Computed values

adsorbate-free Ge(100) with buckled Ge-Ge dimers in a p(2×2) arrangement, surface Ge atom (bonded to 3 Ge, and to N of the adsorbate; 0.5 Å below the adsorbate-free surface's top heavy atom; one of 2 alike) beside the adsorbed product of the step Hf(NMe2)4 → Hf(NMe2)3* + NMe2*, surface coverage 0.78 nm⁻²; r2SCAN ΔSCF on r2SCAN+rVV10 geometries (remark: its lab check passed, but had no case like this; a 3p hole stands in for the 3d one; the product may have lower forms); Ge 3d5/2 core ionization energy (relative to the vacuum level of the surface with no adsorbate, calibrated using one experimental peak) 33.88 eV; Ge 3d5/2 binding energy shift relative to the substrate peak 0.08 eV; initial-state contribution to the Ge 3d5/2 core-level shift relative to the substrate peak -0.07 eV; Ge 3d5/2 final-state shift vs. the substrate line 0.15 eV
(2×1)-reconstructed Si0.5Ge0.5(100) with each dimer atom capped by a single H, surface Ge atom (bonded to Si and 3 Ge; 1.2 Å below the surface's top heavy atom; one of 3 alike); HSE06 ΔSCF on r2SCAN+rVV10 geometries (remark: one random arrangement of the alloy; a 3p hole stands in for the 3d one); Ge 3d5/2 core-electron binding energy (CEBE) relative to vacuum after calibration to a single measured line 33.69 eV; Ge 3d5/2 binding energy shift relative to the substrate peak 0.01 eV